Computed values

LiFeO3 (space group Pnna) / r2SCAN (remark: not the ground state) / density of states within about 0.4 eV of the Fermi energy: 0.080 states/eV per atom / electron spin polarization in an energy window around EF: -87.86 % / maximum local spin moment: 2.304 μ_B
Ir2Ag3PtNi2Al8 (space group Amm2) / vdW-DF2 (remark: doubtful: it includes the strain energy of another functional's geometry) / enthalpy of mixing ΔH_mix from the I4mm end members IrPt2NiAl4 and IrAg2NiAl4: -12.86 meV atom⁻¹
Ca3MgF8 (space group Pm-3m) / PBEsol / cell volume per atom: 12.5 Å^3/atom
ScAsTe (010) (space group Pnma), 7.8 Å film / HSE06 / calculated band gap: 0.87 eV
Zr4AuGe (101) (space group P4/mcc), 8.4 Å film / SCAN+rVV10 (remark: doubtful: it includes the strain energy of another functional's geometry) / specific surface energy: 1.96 J/m2
Ba2MgGa3Al4 (space group P-4m2), V_Al[0] (site 3 of 3), 30-atom cell / r2SCAN / density of states within about 0.4 eV of the Fermi energy: 0.333 states/eV per atom
Pd5SnSe2 (space group I4/mmm), 2D form, 1 layer / rVV10 / cleaving energy: 0.62 J/m2
Ag3Zn3Al2 (010) (space group C2/m), 6.9 Å film / HSE06 / calculated band gap: 0.00 eV